Simulation summary

When the C_Si-C_Si associate in 4H-SiC in P6_3mc (4H polytype, charge +2, C1 symmetry, local vibrational mode: the 2nd highest of 4 found about its light atoms) is calculated with r2SCAN (remark: the structure may be metastable in r2SCAN; the structure changed as it relaxed; further local modes may be missing; may lie within the host's longitudinal optical band), the ν_harm is 1003 cm-1 and the harmonic frequency with both ¹²C atoms of the defect replaced by ¹³C is 983 cm-1.